Simulation summary

When LaRbSe2 (R-3m, no. 166) is calculated with WC, the directional harmonic mean hole mass ⟨1/m_h*⟩⁻¹ is 0.616 m0.
When YAlO3 (Pnma) (-0.5% biaxial strain in the (001) plane) is calculated with GGA-PBEsol, the directional harmonic mean hole mass ⟨1/m_h*⟩⁻¹ is 0.995 m0, the total energy per atom referenced to zero strain is 0.665 meV atom⁻¹ and the mean in-plane stress σ_∥ (positive = tensile) is -1.836 GPa.
We ran GGA-PBEsol on InAl2GaP3Sb (Imm2) and found that its directional harmonic mean hole mass ⟨1/m_h*⟩⁻¹ is 0.206 m0 and its relative energy vs. Pm ordering is -1.588 meV atom⁻¹.
We ran GFN1-xTB (tight binding) on 4H-CSi (P63mc, no. 186) and found that its directional harmonic mean hole mass ⟨1/m_h*⟩⁻¹ is 1.051 m0. In experiments on CSi (P63mc), the hole mass is 1 m_e (4H, 300 K).
When Al5As5B2P2 (R3m, no. 160) (+3% biaxial strain parallel to (0001), zero out-of-plane strain) is calculated with SCAN, the directional harmonic mean hole mass ⟨1/m_h*⟩⁻¹ is 0.262 m0.
We ran mBEEF on C4H12Br4FeAs (F-43m, no. 216) (at 1 GPa) and found that its directional harmonic mean hole mass ⟨1/m_h*⟩⁻¹ is 1.145 m0 and its max. atomic spin moment m_s is 3.853 μ_B.
When HfO10V2W (P4, no. 75) (at 10 GPa) is calculated with MS-PBEl (remark: doubtful), the directional harmonic mean hole mass ⟨1/m_h*⟩⁻¹ is 0.554 m0.
When In2O4Yb (C2/m, no. 12) is calculated with GGA-PBEsol, the directional harmonic mean hole mass ⟨1/m_h*⟩⁻¹ is 1.579 m0.